Simulation summary

At the rev-vdW-DF2 level, a neutral S vacancy (V_S) (site 3 of 4) in W₃S₄Se₂ (Cm) (27-atom supercell, referenced to the pure elements) shows a defect formation energy of 3.4 eV.
According to PBE+D3, a neutral Sn vacancy (V_Sn) in SnO₂ (tin dioxide) (Pbca) (Sn-rich case, periodic cell with 48 atoms) (remark: doubtful: it includes the strain energy of another functional's geometry) has a defect formation energy of 10.7 eV.